crystal, symmetry, system, method, atomic volume [A^3/atom]
ordered In₀.₅Al₀.₅P₀.₅Sb₀.₅, "R3m, no. 160", uniaxial strain ∥ [11̄00]: +1.2%, DFT-HSE06, 27.5